Simulation summary

ordered PbSe0.125S0.125Te0.75 (space group P-1) | r²SCAN | mean Se–neighbor distance (6 nearest neighbors) 3.121 angstrom
Nb5SeO (space group Cmmm) | r2SCAN+D3(BJ) | mean Se–neighbor distance (6 nearest neighbors) 2.847 angstrom
ordered Pb2SnTe2.5Se0.5 (space group C2/m) | HSE06 | mean Se–neighbor distance (6 nearest neighbors) 3.092 angstrom | mean Te–neighbor distance (6 nearest neighbors) 3.227 angstrom
ordered La4AlSbSe0.5S1.5 (space group C2/m) | r²SCAN | mean Se–neighbor distance (6 nearest neighbors) 3.097 angstrom | mean S–neighbor distance (6 nearest neighbors) 3.043 angstrom
La5TlSeS3 (space group Cm) | r²SCAN | mean Se–neighbor distance (6 nearest neighbors) 3.061 angstrom | mean S–neighbor distance (6 nearest neighbors) 3.013 angstrom